r2SCAN+rVV10 predicts that the band of the bend of CH bonded to two C and O (mixed with the umbrella of CH3 bonded to C; 6 modes per cell) at the reacting site after the step O-H* + Hf(OiPr)4 → O-Hf(OiPr)3* + iPrOH on low-cristobalite SiO2(101) (single-silanol coverage: 4.9 nm⁻²) (computational cell 1.6 nm² in area) (remark: the product may have lower forms) has a portion of the band attributable to the stated motion of 69 %.